scalar-relativistic PBE0 predicts that an isolated pair of neutral K and Kr atoms (lowest electronic state found, head-on collision, by centre-of-mass energy) (remark: not checked against measurements) has a distance of closest approach (at 1000 eV) of 0.542 Å and a distance of closest approach (at 3000 eV) of 0.3692 Å.
rev-vdW-DF2 gives SiMe3(NHSiMe3) adsorbed on bare Co(0001) (non-dissociative adsorption, θ = 0.68 nm⁻²) (remark: the same calculation in r2SCAN+rVV10 missed its lab check; at best metastable, as a reacted form is lower in r2SCAN+rVV10) an adsorption energy (negative if bound) of -0.66 eV.
HSE06 hybrid DFT gives substitutional arsenic in cubic diamond (carbon) (charge 0, spin 1/2, about C3v symmetry, nucleus: As with 4 C at 1.77 to 1.79 Å, part of the defect and with the most spin) (remark: the cell is far too small for this state) a quadrupole coupling eQVzz/h of ⁷⁵As of -26.2 MHz, a field-gradient asymmetry η of 0.00, a net spin on the atom (in its Voronoi cell) of 0.082 electrons, a net s spin on the atom (in its PAW sphere) of 0.001 electrons, a net p spin on the atom (in its PAW sphere) of 0.037 electrons and a net d spin on the atom (in its PAW sphere) of 0.023 electrons.
ωB97M-V/SMD//B3LYP-D4 gives the aqueous Ge(OH)<sub>3</sub>-OSiH<sub>3</sub> + NH<sub>3</sub> reaction (Ge–O cleavage, SiGe oxide cluster model) (3 extra explicit H2O, [etchant] = 1 M, associative pathway) (remark: this method missed its lab check) a Gibbs energy barrier at 25 °C (largest rise from the reactants or any minimum reached first) of 66.0 kJ/mol, a log10 of the Eyring rate per bond in s⁻¹ (25 °C, 1 mol/L of etchant) of 1.2 and a log10 of the second-order Eyring rate constant per bond in L mol⁻¹ s⁻¹ (25 °C, dilute limit) of 1.2.
r2SCAN+rVV10 predicts that the short-circuited TiN(111)/wz-GaN(0001)/TiN(111) heterostructure with each electrode terminated by its Ti plane (single-domain slab with 8 cation planes, rock-salt-structured TiN strained to match it, abrupt contacts, planes indexed in the direction of the polarization) (remark: not checked against measurements; the electrode is strained by up to 6.6%) has a mean cation Bader charge in cation plane 1 of 1.59 e, a mean cation Bader charge in cation plane 2 of 1.61 e, a mean cation Bader charge in cation plane 3 of 1.62 e, a mean cation Bader charge in cation plane 4 of 1.62 e, a mean cation Bader charge in cation plane 5 of 1.62 e and a mean cation Bader charge in cation plane 6 of 1.62 e.
PBE0-D3(BJ)//ωB97X-D3(BJ) predicts that gaseous FeCl(CO)4 (name: tetracarbonylchloroiron) (remark: not checked against measurements; a ground state's spin is unsure) has an adiabatic ionization energy of 8.24 eV.
optB88-vdW//r2SCAN+rVV10 predicts that WCl5 adsorbed on a full inhibitor layer of butanethiol (bound by BuSH → C4H9S* + ½ H2; 5.6 per nm²) on bare TiN(100) (1.78 nm² cell) (remark: not checked against measurements; the reference layer relaxed to a lower form) has a molecular adsorption energy (negative if bound) of -0.74 eV.
r2SCAN+rVV10 predicts that the etch step (*O)3Si(CH3) + HF(g) + HF(g) → (*O)2SiF(CH3) + *OH + HF(g) (HF breaking the Si-O back bond, with a second HF as the proton's relay) on amorphous SiO2 with 4.1 Si-CH3 per nm² (at the Si that starts bonded to O at 1.61, O at 1.64, O at 1.66 and C at 1.84 Å, whose 1.66 Å bond breaks, 1.45 nm² cell) (remark: may include the release of crowding strain; one patch of a glass that a learned potential made; one site of one small amorphous model) has a highest occupied level of the slab (after the step, with any gaseous product gone, relative to vacuum) of -7.00 eV, a lowest unoccupied level of the slab (after the step, with any gaseous product gone, relative to vacuum) of -1.05 eV and a change in the cell's outward dipole (after the step, with any gaseous product gone, from the surface before the step) of 0.05 e Å.
DFT-LDA predicts that wurtzite Al0.75Sc0.25N with Ca on 4.17% of the cation sites and O on 4.17% of the anion sites (stress-free, one quasi-random Al34Sc12Ca2N46O2 cell) (remark: the same calculation in r2SCAN+rVV10 missed its lab check) has an optical permittivity perpendicular to c of 5.15 and an optical permittivity along c of 5.40.
harmonic transition-state theory on r2SCAN+rVV10//rev-vdW-DF2 gives the reaction Ru(cymene)(tmm)* + O* → Ru(tmm)* + cyclo[C(CH(CH3)2)CH(O)CHC(CH3)CHCH]* on Ru(0001) (cymene: p-cymene, tmm: trimethylenemethane) (remark: the same calculation in rev-vdW-DF2 missed its lab check on barriers; the path may rise further; only an estimate, as no saddle converged) a log10 of the forward rate constant in s⁻¹ (200 °C, per site at unit coverages) of -14.0, a log10 of the forward rate constant in s⁻¹ (300 °C, per site at unit coverages) of -9.1, a log10 of the forward rate constant in s⁻¹ (400 °C, per site at unit coverages) of -5.6 and a log10 of the backward rate constant in s⁻¹ (300 °C, per site at unit coverages) of -23.6.
DFT (PBEsol) gives the stacking fault on (1 1 0) with displacement vector 1/4[1 -1 1] in C11b WSi2 (remark: not checked against measurements) a stacking fault energy of 0.475 J/m².
LAK on r2SCAN geometries gives an O atom (bonded to 3 In and 1 Ga; 3.39 Å from the defect) at interstitial H (charge -1; as a hydroxyl; nearest metals In at 2.6 Å, In at 2.7 Å, In at 2.9 Å, Ga at 3.1 Å and In at 3.3 Å) in InGaZnO<sub>4</sub> (amorphous, low density, 5.53 g/cm³) (remark: such values missed their lab check; a learned potential made the glass; metals trap two of the electrons, and in HSE06 such forms are almost never as stable as charge +1) a quadrupole coupling C_Q of ¹⁷O of 3.04 MHz.
r2SCAN-D4//PBE0-D3(BJ) gives the gas-phase reaction Sn(NMe2)4 + H2S → Sn(NMe2)3(SH) + HNMe2 (remark: not checked against measurements) a reaction enthalpy at 298 K of -66.7 kJ/mol.
ωB97M-V//ωB97X-D3(BJ) gives the gas-phase EI fragmentation pathway As(NH<sub>2</sub>)<sub>3</sub> + e⁻ → [As(NH<sub>2</sub>)<sub>2</sub>]⁺ + NH<sub>2</sub> + 2e⁻ (remark: not checked against measurements) a thermochemical threshold energy at 0 K of 9.31 eV.
r2SCAN with semicore states gives an O atom (bonded to 3 Ga at 1.85 to 2.03 Å) in amorphous Ga2O3 (defect-free, quenched sample 3) (remark: such values missed their lab check; a learned potential made the glass) a quadrupole coupling C_Q of ¹⁷O of 5.26 MHz.
ωB97M-V//ωB97X-D3(BJ) predicts that the electron-impact fragmentation of SiClBrI gas into the cation SiClI⁺ and the atomic anion Br⁻ (remark: not checked against measurements) has a thermochemical threshold energy at 0 K of 7.94 eV.